According to r2SCAN+rVV10, Ba3Pd2Bi4 (C2/m) has an electronic density of states at the Fermi level N(EF) of 0.44 per eV per atom. At the DFT (r2SCAN) level, Ho2CoGa8 (P4/mmm) shows an E_f of -0.49 eV per atom. At the r2SCAN+U level, Fe2PdO5 (C2/c) shows an average net Bader charge per Fe atom of 1.92 e, an average net Bader charge per Pd atom of 1.53 e and an average net Bader charge per O atom of -1.07 e. According to DFT (r2SCAN), Ti3VPd (Ima2) has a (ρλ)_max (worst transport axis) of 38.8 ×10⁻¹⁶ Ω m² and a transport spin polarization of 50 %. Measurements on CaCO3 (calcite, R-3c) find a bulk modulus of 73 GPa (equation of state). According to DFT (r2SCAN), CaCO3-IIIb has a pressure derivative of the band gap of 48.1 meV/GPa, a calculated volume deformation potential of the band gap aV of -2.78 eV, a calculated direct band gap deformation potential ∂Eg,dir/∂ln V of -3.23 eV and a bulk modulus under hydrostatic loading of 57.8 GPa. According to DFT (r2SCAN), MgCoSn2 (Cmcm) has a rigidity modulus of 42.3 GPa, a Young's modulus of 109 GPa, a Poisson coefficient of 0.29, a volumetric mass density of 6.99 g/cm3, a bulk modulus under hydrostatic loading of 88.0 GPa and an A^U of 0.50. According to r2SCAN+rVV10, DyHIBr (R3m) has an in-plane (ab) hole effective mass of 0.85 m_e and a m*h,∥c of 1.4 m_e. According to r2SCAN shifted to the HSE06 gap, SrMg(SO4)2 (R-3) has an optical absorption edge at 1 μm⁻¹ (direct transitions only) of 8.98 eV, a calculated absorption onset relative to the band gap of 0.76 eV, an optical absorption edge at 10 μm⁻¹ (direct transitions only) of 9.10 eV, an α_direct at λ = 589 nm of 0.00 per μm and a photovoltaic efficiency limit of a 0.5 μm film from direct optical transitions of 0.0 %. According to r2SCAN+rVV10, La4ScTe5 (I4/mmm) has an imaginary part of the interband dielectric function at 3 eV of 3.9 and an imaginary part of the interband dielectric function at 5 eV of 8.5. According to DFT (r2SCAN), La4UN5 (I4) has a mean atomic volume of 17.5 Å³ per atom. According to r2SCAN with spin–orbit coupling, Ca2CdBiSb (Cmc21) has an Eg (r2SCAN+SOC) of 0.05 eV. According to DFT (r2SCAN), HfTiMnRh (P4mm) has an average net Bader charge per Hf atom of 1.34 e, an average net Bader charge per Ti atom of 1.31 e, an average net Bader charge per Mn atom of -1.14 e and an average net Bader charge per Rh atom of -1.51 e. According to DFT (r2SCAN), Co4Rh (I4/m) has a calculated energy band gap of 0.00 eV. At the r2SCAN shifted to the HSE06 gap level, Ba2CdS2F2 (P-4m2) shows a refractive index extrapolated to infinite wavelength of 2.04, an optical dielectric constant of 4.17, a real part of the complex refractive index at 589 nm of 2.12, a birefringence in the long-wavelength limit of 0.041, a Δn at 589 nm of 0.052 and an Abbe number (νd) of 18. According to DFT (r2SCAN), Mg8NiSn2 (Immm) has a σ_abs/V for a small spherical nanoparticle in water at λ = 400–700 nm of 8.3 μm²/μm³ and a σ_abs/V for a small spherical nanoparticle in water at λ = 700–1350 nm of 3.2 μm²/μm³. At the DFT (r2SCAN) level, CaAsN (P21/m) shows an average net Bader charge per Ca atom of 1.49 e, an average net Bader charge per As atom of 0.18 e and an average net Bader charge per N atom of -1.67 e. At the DFT (r2SCAN) level, Nb3CoAl3Si2 (P-62m) (remark: metallic, and in good metals electrons carry most of the heat) shows a κe (Wiedemann–Franz, 300 K) of 14 W/(m K), a ratio of bulk modulus to shear modulus of 2.04, a longitudinal wave speed cL of 7.04 km/s, a shear wave velocity of 3.83 km/s, a Debye-averaged speed of sound of 4.27 km/s, a θD of 520 K and a minimum lattice thermal conductivity of 1.4 W/(m K). At the r2SCAN+rVV10 level, La2ZnInSe5 (Cmc21) shows an electronic density of states at the Fermi level N(EF) of 0.37 per eV per atom. According to DFT (r2SCAN), SrRhGa11 (C2/m) has a Re(ε) at 633 nm of -19 and an absorptive part ε2 of the complex permittivity for 633 nm light of 32. At the r2SCAN+rVV10 level, Hg3PaSe2Br6 (C2/m) shows an average net Bader charge per Hg atom of 0.41 e, an average net Bader charge per Pa atom of 2.41 e, an average net Bader charge per Se atom of -0.25 e and an average net Bader charge per Br atom of -0.52 e. At the r2SCAN+U level, CaUF6 (Fm-3m) shows a magnitude of ms(U) with SOC of 1.57 μB and a net spin magnetisation including spin-orbit coupling of 1.90 μB per formula unit. According to DFT (r2SCAN), Zn2GaSbO6 (R3) has a n(Sb 5s) per atom summed over filled states of 0.7, a mean energy of the filled antimony 5s states measured from the valence band edge of -8.19 eV, a n(Sb 5p) per atom summed over filled states of 1.1, a mean energy of the filled antimony 5p states measured from the valence band edge of -4.87 eV, a n(O 2p) per atom summed over filled states of 5.1 and a mean energy of the filled oxygen 2p states measured from the valence band edge of -2.65 eV. At the r2SCAN+rVV10 level, Sn3O2F2 (Pnma) shows an average QTAIM atomic volume of Sn of 26.5 Å³, an average QTAIM atomic volume of O of 13.0 Å³ and an average QTAIM atomic volume of F of 17.0 Å³. According to DFT (r2SCAN), Bi3(Se2O5)(SeO3)3F (P21) has an average net Bader charge per Bi atom of 2.13 e, an average net Bader charge per Se atom of 2.08 e, an average net Bader charge per O atom of -1.15 e and an average net Bader charge per F atom of -0.77 e.